| crystal | system | theory | remark | ⁷¹Ga QCC (C_Q) [MHz] |
|---|---|---|---|---|
| amorphous InGaZnO₄ quenched at 270 K/ps | Ga atom (bonded to 4 O; 3.60 Å from the defect) at an O vacancy holding one H (charge -1; as H on metal; the missing O was bonded to 2 In and 2 Ga; nearest metals Ga at 1.8 Å, Ga at 2.3 Å, In at 2.5 Å, Zn at 3.4 Å and In at 3.5 Å) | LAK on r²SCAN geometries | such values missed their lab check; a learned potential made the glass; the structure isn't a minimum in HSE06; it may ionize in a larger cell; metals trap two of the electrons, and in HSE06 such forms are almost never as stable as charge +1; includes a lasting rearrangement of the glass | 12.8 |